Computed values

According to HSE06+D3(BJ), UO2F2 (R-3m) has a calculated largest gap near EF of 5.105 eV and a calculated electronic gap between occupied and empty levels of 5.105 eV.
At the PBE0 level, niobium substituting for zirconium (NbZr) in Rb2ZrCl2I4 (C2/m) (1 of 4 replaced) shows a calculated largest gap near EF of 2.636 eV, a calculated electronic gap between occupied and empty levels of 2.636 eV, a total magnetic moment per cell of 1 Bohr magnetons and a maximum spin magnetic moment on a single atom of 0.705 Bohr magnetons.